Crystal; Space group; System; Theory; Remark; Surface energy per unit area [J/m2]
AuAg5; P4/mmm; (110) surface, 8.1 Å film; PET-MAD-S 1.6 (machine-learned potential); -; 1.05
In3NiRh2; P-3m1, trigonal; (10-10) surface plane, film thickness 7.8 Å; WC; doubtful: it includes the strain energy of another functional's geometry; 1.43
Ru2Ni2Cu3; R3m; (11-20) surface, 3.9 Å film; PET-OMat-S (machine-learned potential); -; 2.17
Zn2CaSb2; Amm2, orthorhombic; (010) surface plane, film thickness 12.9 Å; DFT-LDA; doubtful: it includes the strain energy of another functional's geometry; 0.64
AgAs2; P21/c; (001) surface, 15.4 Å film; PET-OMat-S (machine-learned potential); -; 0.61
In4Ag2Au3; P3m1, trigonal; (11-20) surface plane, film thickness 9.0 Å; WC; doubtful: it includes the strain energy of another functional's geometry; 0.86
Mo5Ta3; I4mm, tetragonal; (100) surface plane, film thickness 4.5 Å; HSE06 hybrid DFT; doubtful: it includes the strain energy of another functional's geometry; 3.10
IrMnMoSi; F-43m, cubic; (110) surface plane, film thickness 8.4 Å; r2SCAN meta-GGA; doubtful; 2.30
PtCo2Ir; R-3m, rhombohedral; (11-20) surface plane, film thickness 5.3 Å; PBEsol+SOC; doubtful: it includes the strain energy of another functional's geometry; 2.67
Ga2PdPtLa; P4/nmm, tetragonal; (100) surface plane, film thickness 6.5 Å; r2SCAN meta-GGA; -; 1.20
CuGe2As3; Cc; (010) surface, 11.9 Å film; PBEsol+D3(BJ); doubtful: it includes the strain energy of another functional's geometry; 1.09
VY2AsO8; I-4m2, tetragonal; (100) surface plane, film thickness 3.5 Å; rSCAN; doubtful: it includes the strain energy of another functional's geometry; 0.75
IrIn2; I4/mcm; (100) surface, 12.8 Å film; GAM; doubtful: it includes the strain energy of another functional's geometry; 1.07
Sn2Au4La3; C2/m, monoclinic; (010) surface plane, film thickness 7.0 Å; HSE03; doubtful: it includes the strain energy of another functional's geometry; 1.09
Al2GeS; I-42d, tetragonal; (110) surface plane, film thickness 9.9 Å; rSCAN; doubtful: it includes the strain energy of another functional's geometry; 0.76
Pd2AuBi4; R-3m; (10-11) surface, 7.8 Å film; HSE06 hybrid DFT; doubtful: it includes the strain energy of another functional's geometry; 0.41
CoIr2Ti4; R-3m, rhombohedral; (0001) surface plane, film thickness 13.8 Å; MACE-MPA-0 (machine-learned potential); -; 1.59
MnLiF4; P21/c, monoclinic; (010) surface plane, film thickness 4.6 Å; r2SCAN+rVV10; -; 0.55
CaV2O6; C2/c; (001) surface, 5.6 Å film; CHGNet 0.3.0 (machine-learned potential); -; 0.34
Sn4CuCo; P4/mmm, tetragonal; (101) surface plane, film thickness 3.6 Å; PBEsol+SOC; doubtful: it includes the strain energy of another functional's geometry; 0.77
GaPtBa2; R3m, rhombohedral; (11-20) surface plane, film thickness 9.0 Å; DFT (PBEsol); -; 0.55
Mo2Ta; P4/mmm, tetragonal; (110) surface plane, film thickness 4.5 Å; r2SCAN meta-GGA; -; 2.99
V2Pt3; I4/mmm; (110) surface, 5.7 Å film; MEAM (force field); -; 2.64
epsilon-InAu3; -; (001) surface plane, film thickness 15.4 Å; OFR2; doubtful: it includes the strain energy of another functional's geometry; 0.72
AuYSi; P-6m2, hexagonal; (11-20) surface plane, film thickness 10.7 Å; r2SCAN+SOC; -; 1.56
Rh3Ru; P63/mmc, hexagonal; (0001) surface plane, film thickness 8.6 Å; PET-OMat-S (machine-learned potential); -; 2.15
MoGe2O6; C2/c, monoclinic; (001) surface plane, film thickness 10.6 Å; r2SCAN meta-GGA; -; 0.65
CuRh6Mg5; Immm, orthorhombic; (001) surface plane, film thickness 19.4 Å; PET-MAD-S 1.6 (machine-learned potential); -; 1.80
Al3CuNi4; P4/mmm, tetragonal; (110) surface plane, film thickness 8.1 Å; HSE06 hybrid DFT; doubtful: it includes the strain energy of another functional's geometry; 1.72
Ga5P2AsSb2; Imm2; (100) surface, 8.1 Å film; SG4; doubtful: it includes the strain energy of another functional's geometry; 0.60
Mo3W2Ta3; Immm, orthorhombic; (010) surface plane, film thickness 11.2 Å; DFT (PBEsol); -; 3.18
ordered Ga0.6Al0.4Sb; C2, monoclinic; (100) surface plane, film thickness 19.4 Å; SOGGA; doubtful: it includes the strain energy of another functional's geometry; 0.73